{"compound": "HfZrO4", "space_group": "P21", "system": "C on Zr's site, an ordered alloy", "method": "r2SCAN meta-GGA", "shortest C–O bond length, q = +4 [Å]": 1.26, "carbon displacement from the lattice site in the +4 charge state [Å]": 1.17, "shortest C–O bond length, q = +3 [Å]": 1.27, "carbon displacement from the lattice site in the +3 charge state [Å]": 1.27, "shortest C–O bond length, q = +1 [Å]": 1.28, "carbon displacement from the lattice site in the +1 charge state [Å]": 1.27}